First-principles data

The band of the bend of OH bonded to Si (mixed with the Si-O stretch of OH bonded to Si; motion of the slab's own bonds; one mode per cell) at the reacting site before the step O-H* + Ru(EtCp)(dmpd) → O-Ru(dmpd)* + EtCpH (dmpd = 2,4-dimethylpentadienyl) on α-cristobalite SiO2(101) with 4.9 single silanols per nm² (1.6 nm² cell) was studied in DFT-PBEsol (remark: not checked against measurements), where its surface-normal component of the infrared intensity per cell equals 11 km/mol. The band of the antisymmetric deformation of CH3 bonded to C (2 modes per cell) at the reacting site after the step Si-H* + Hf(NEtMe)4 → Si-NEtMe* + HfH(NEtMe)3 on 2×1-reconstructed (100) face of silicon with one hydrogen atom chemisorbed on every dimer atom (slab model with a cell area of 1.2 nm²) was studied in r²SCAN+rVV10 (remark: not checked against measurements; the product may have lower forms), where its surface-normal component of the infrared intensity per cell equals 4.8 km/mol. Within DFT-PBEsol, the band of the W-O stretch of O bonded to Ga and W (mixed with the Ga-O stretch of O bonded to Ga and W; one mode per cell) at the reacting site before the step O-H* + O-WF5* → (O)2WF4* + HF (earlier: WF6 binds at O-H and loses F as HF) on amorphous InGaZnO4 slab bearing 6.9 OH per square nanometer of surface (slab model with a cell area of 1.2 nm²) (remark: not checked against measurements; one small patch, and a learned potential made the glass) is found to have a surface-normal component of the infrared intensity per cell of 25 km/mol. Within DFT-PBEsol, the band of the symmetric Hf-N stretch of NH2 bonded to Hf (one mode per cell) at the reacting site before the step N-H* + N-Hf(NH2)3* → (N)2Hf(NH2)2* + NH3 (earlier: HfCl4 binds at N-H and loses Cl as HCl, then NH3 replaces the grafted group's Cl with NH2, releasing HCl (three times)) on saturated AlN(10-10) with one Al–NH2 bond per topmost Al and one N–H bond per topmost N (slab model with a cell area of 0.9 nm²) (remark: not checked against measurements; another conformer than in r2SCAN+rVV10; rough, from few k-points) is found to have an integrated IR absorption intensity per cell, summed over both in-plane polarisations of 44 km/mol.